Computed values

formula & symmetry & system & method & remark & result \\
\hline
NbCo & P4/mmm & - & HSE06 & - & density of states within about 0.4 eV of the Fermi level 0.801 states/eV per atom; highest zone-centre vibration of the computed cell 280.9 cm⁻¹ \\
TaPdGeSi & Pmn2$_1$ & - & HSE06 & without LO-TO splitting & top optical phonon 398 cm⁻¹ \\
NbS2H & R3m & - & r2SCAN+rVV10 & - & hole mass (harmonic mean over directions) 0.919 m_e \\
ordered Mg$_{0.5}$Zn$_{0.5}$PbBr$_4$ & C2/m & -4.5% uniaxial strain along [010] & HSE06+D3(BJ) & without LO-TO splitting & top optical phonon 253 cm⁻¹ \\
V$_4$C$_3$ & C2/m & - & PET-MAD-S 1.6 (machine-learned potential) & without LO-TO splitting & top optical phonon 713 cm⁻¹ \\
ordered CdS$_{0.5}$Te$_{0.5}$ & R3m & - & Stillinger-Weber (force field) & - & lowest optical phonon at the zone centre (negative if imaginary) 42.85 cm⁻¹ \\
Ta$_2$Pb & Cmcm & - & PBEsol & without LO-TO splitting & top optical phonon 166 cm⁻¹ \\
ordered Sc$_{0.5}$In$_{0.5}$N & P4/nmm & - & PBEsol & - & hole mass (harmonic mean over directions) 0.486 m_e; shear modulus (Hill average) 122.0 GPa; Young's modulus (Hill average) 302.7 GPa; elastic constant C11 373.9 GPa; elastic constant C12 80.69 GPa \\
BeZnS$_2$ & R3m & -1.6% biaxial strain in the (0001) plane & MACE-MPA-0 (machine-learned potential) & - & volume 16.9 Å³ per atom \\
aluminum monotelluride & R$\bar{3}$m & -1.5% biaxial strain in the (0001) plane & r2SCAN+rVV10 & - & energy relative to the unstrained cell 4.080 meV/atom; mean in-plane stress, positive in tension -1.416 GPa \\
ordered Sn$_{0.2}$Si$_{0.3}$Ge$_{0.5}$ & R3m & - & PBEsol & - & elastic constant C44 37.68 GPa; Poisson's ratio (Hill average) 0.246; Vickers hardness (empirical estimate) 5.992 GPa; longitudinal speed of sound in a polycrystal 4.992 km/s; transverse speed of sound in a polycrystal 2.896 km/s; elastic Debye temperature 331.6 K \\
BaAuO$_2$ & P6$_3$/mmc & +2.25% shear strain between [0001] and [11-20] & r2SCAN & - & lowest optical phonon at the zone centre (negative if imaginary) 25.10 cm⁻¹ \\